Simulation summary

At the HSE06 on r²SCAN+rVV10 geometries level, an anatase cell of 16 TiO2 units with yttrium replacing 1 of the titanium atoms and 1 Li in the interstices (lowest arrangement found, stress-free) (remark: the same calculation in r2SCAN+rVV10 missed its lab check; the rutile cell can't hold a distortion that may lower it; these methods wrongly put other TiO2 phases below rutile) shows a ΔE vs. rutile of -103.6 meV per formula unit. At the LDA level, α-PbO2-type TiO2 with 1 In for Ti and 1 Cl for O in 16 formula units (lowest arrangement found, stress-free) (remark: the same calculation in r2SCAN+rVV10 missed its lab check; the rutile cell can't hold a distortion that may lower it; these methods wrongly put other TiO2 phases below rutile; the α-PbO2-type cell's phonons weren't tested) shows a ΔE vs. rutile of -11.7 meV per formula unit. At the PBEsol level, Mg/W-substituted TiO2 with the α-PbO2 crystal structure (1 Ti-site Mg and 1 Ti-site W per 16 f.u.) (lowest arrangement found, stress-free) (remark: the same calculation in r2SCAN+rVV10 missed its lab check; these methods wrongly put other TiO2 phases below rutile; the α-PbO2-type cell's phonons weren't tested) shows a ΔE vs. rutile of -4.8 meV per formula unit. According to HSE06 on r²SCAN+rVV10 geometries, an anatase TiO2 supercell of 16 formula units with 2 In and 1 W substituting for Ti (lowest arrangement found, stress-free) (remark: the same calculation in r2SCAN+rVV10 missed its lab check; the rutile cell can't hold a distortion that may lower it; these methods wrongly put other TiO2 phases below rutile) has a ΔE vs. rutile of -58.9 meV per formula unit. At the r²SCAN+rVV10 level, anatase TiO2 with 3 B for Ti and 1 interstitial B in 16 formula units (lowest arrangement found, stress-free) (remark: this method missed its lab check; the rutile cell can't hold a distortion that may lower it; these methods wrongly put other TiO2 phases below rutile) shows a ΔE vs. rutile of 60.5 meV per formula unit.